Computed values

| compound | symmetry | case | functional | remark | result |
|---|---|---|---|---|---|
| zincblende GaP | F-43m | Si_Ga–Si_Ga complex, charge 0, atom: Si with 3 P at 2.25 to 2.26 Å and 1 Si at 2.54 Å, part of the defect | HSE06 ΔSCF on r2SCAN geometries | such values missed their lab check; one k-point can split like atoms by about 0.3 eV; the frozen core may make Si's shifts 10 to 20% too large | core-level Si 2p binding-energy shift (relative to Si on Ga's site at charge +1) -1.40 eV |
| wurtzite AlN | - | Zr_Al–Ti_Al complex, q = 0, S = 1, approx. Cs point group | HSE | the ground state is unsure | net spin on all the Al atoms 0.19 electrons; net spin on all the N atoms 0.32 electrons; net spin on all the Ti atoms 1.10 electrons; net spin on all the Zr atoms 0.40 electrons |
| CCCC(CF3)O* → CCCC(CF2)O* + F* on Al/Cu-terminated θ-CuAl2(101) | - | - | RPBE//rev-vdW-DF2 | not checked against measurements; the surface itself rearranges | reaction energy (each species adsorbed separately) -1.10 eV |
| HfF4 (100) | - | reaction Hf* + 4 F* + 2 Hdmae(g) → Hf vacancy + HfF2(dmae)2(g) + 2 HF(g) (dmae = 2-dimethylaminoethoxide) at a top Hf atom (originally bonded to 6 F), cell area 1.52 nm² | RPBE//r2SCAN+rVV10 | r2SCAN+rVV10 missed its lab check on which materials etch | overall reaction energy per atom removed 1.49 eV |